| Formula | Symmetry | Functional | Remark | E_f [eV per atom] |
|---|---|---|---|---|
| tetragonal CeCdCuO₄ | I4mm | LAK | doubtful: it includes the strain energy of another functional's geometry | -2.2 |
| rhombohedral Mn₂Ni₄AuSi | R3̄m | DFT-PBEsol | - | -0.2 |